Calculations on substitutional Co on the Cu site in Cu3AsS4 (space group No. 215) (1 in 12) with r2SCAN (remark: doubtful) yield a substitution energy of -0.12 eV. With PBEsol, we obtain for substitutional Ge on the C site (site 3 of 3) in Cu2C3S3 (space group No. 2) (1 in 12) a substitution energy of 2.17 eV. With HSE06, we obtain for substitutional La on the Sr site in Sr2FeAuO6 (space group No. 148) (1 in 6) (remark: not the ground state; doubtful: it includes the strain energy of another functional's geometry) a substitution energy of -2.84 eV. Calculations on Ni substituting for Ru in RuB (space group P-6m2) (1 in 18) with PBEsol yield a substitution energy of 1.30 eV. With PET-OMat-S (machine-learned potential), we obtain for substitutional As on the Se site (next to 2 Cd and 2 Zn) in Cd3Zn5S5Se3 (space group No. 8) (1 in 6) a substitution energy of 1.69 eV. With r2SCAN, we obtain for substitutional Mn on the Co site (3-fold site) in Co2AgAl4 (space group No. 160) (1 in 8) (remark: doubtful: it includes the strain energy of another functional's geometry) a substitution energy of -0.28 eV. Calculations on Si substituting for C (next to 3 Hf, 1 Nb and 2 Ta) in Hf3Ta4NbC8 (space group P2/m) (1 in 16) with PBEsol yield a substitution energy of 3.68 eV. With r2SCAN, we obtain for substitutional Mn on the In site (site 1 of 2) in bixbyite In2O3 (space group No. 206) (1 in 16) a substitution energy of -0.09 eV. Calculations on substitutional Pb on the In site (6-fold site) in In7Sn3 (space group No. 186) (1 in 28) with HSE06 yield a substitution energy of -0.05 eV. Calculations on Si substituting for Ga in TaV2Ga (space group P4/mmm) (1 in 8) with optPBE-vdW (remark: doubtful: it includes the strain energy of another functional's geometry) yield a substitution energy of -0.52 eV. With LDA, we obtain for substitutional Bi on the Ta site (3-fold site) in Ba5Ta4O15 (space group No. 164) (1 in 4) (remark: doubtful: it includes the strain energy of another functional's geometry) a substitution energy of 8.28 eV. With r²SCAN+D3(BJ)-ATM, we obtain for Sc substituting for Ba in Ruddlesden-Popper Ba2SnO4 (space group I4/mmm) (1 in 10) (remark: doubtful: a missing or small moment may come from starting with too little spin, or none) a substitution energy of 1.45 eV. With PET-OMat-S (machine-learned potential), we obtain for substitutional Si on the Ge site (4-fold site) in Ca2CuZn4Ge3 (space group No. 21) (1 in 9) a substitution energy of 0.14 eV. Calculations on substitutional S on the C site in Al4CO4 (space group No. 36) (1 in 4) with PBEsol yield a substitution energy of 2.57 eV. With MS0, we obtain for substitutional As on the Se site (site 3 of 4) in Cd2HgSe2Te (space group No. 8) (1 in 12) (remark: doubtful: it includes the strain energy of another functional's geometry) a substitution energy of 1.63 eV. With HSE06, we obtain for V substituting for Nb in YNbN2 (space group P63/mmc) (1 in 8) (remark: doubtful: it includes the strain energy of another functional's geometry) a substitution energy of 1.26 eV. Calculations on substitutional Cd on the Al site (site 2 of 2) in GaAl3N4 (space group No. 115) (1 in 24) with r2SCAN yield a substitution energy of 6.22 eV. With HSE06, we obtain for substitutional Co on the Al site in RuAl2 (space group No. 139) (1 in 32) (remark: doubtful: it includes the strain energy of another functional's geometry) a substitution energy of 1.68 eV. Calculations on Sb substituting for Mo in TiMoAlN (space group P63mc) (1 in 8) with HSE06 yield a substitution energy of 3.76 eV. With HSE06, we obtain for Mg substituting for In in Ti2In (space group Cmcm) (1 in 12) a substitution energy of 1.10 eV. Calculations on Ge substituting for Sn in RhSn2 (space group I4/mcm) (1 in 16) with PBEsol yield a substitution energy of 0.34 eV. With r²SCAN+rVV10+SOC, we obtain for substitutional C on the N site (next to 6 Ta) in Ta2MoN3 (space group No. 187) (1 in 12) a substitution energy of 0.97 eV. Calculations on substitutional O on the N site (site 1 of 3) in Zr6N5 (space group No. 12) (1 in 15) with HSE06 yield a substitution energy of -1.07 eV. With MACE-MPA-0 (machine-learned potential), we obtain for Mn substituting for Ti (next to 8 Rh and 4 Ti) in Ti3Rh2Au (space group P4/mmm) (1 in 12) a substitution energy of 0.71 eV. Calculations on substitutional Na on the Zn site in wurtzite ZnS (space group No. 186) (1 in 18) with PBEsol yield a substitution energy of 1.28 eV. With PBEsol, we obtain for substitutional Al on the Mg site (site 2 of 3) in Ba2Mg4GaSn3 (space group No. 21) (1 in 12) a substitution energy of 0.24 eV. With PET-OMat-S (machine-learned potential), we obtain for substitutional Ga on the Zn site in Rh2ZnSn4 (space group No. 166) (1 in 4) a substitution energy of -0.22 eV. With PBEsol, we obtain for Si substituting for P in RbAlPH (space group P63mc) (1 in 18) a substitution energy of 2.44 eV. Calculations on substitutional Sn on the In site in La6In2NO (space group No. 225) (1 in 8) with r2SCAN (remark: doubtful) yield a substitution energy of -0.64 eV. With PBEsol, we obtain for substitutional Mo on the Fe site in FeCo7 (space group No. 225) (1 in 4) a substitution energy of 0.30 eV. Calculations on substitutional Cd on the Al site (site 1 of 2) in defect chalcopyrite HgAl2S4 (1 in 10) with r2SCAN yield a substitution energy of 3.15 eV. With PBEsol, we obtain for substitutional Au on the Pt site (site 1 of 2) in Ti6Pt7Al16 (space group No. 225) (1 in 7) a substitution energy of 1.79 eV.